First-principles data

*CoH(PF3) → *Co(PF3) + *H on the Co/Si-terminated CoSi2(110) facet; rev-vdW-DF2; Co-H distance in the transition state (breaking bond) 2.08 Å; magnitude of the transition state's imaginary frequency (rigid slab) 382 cm-1; net Bader charge on the adsorbate in the transition state -0.48 e; zero-point correction to the forward barrier -0.03 eV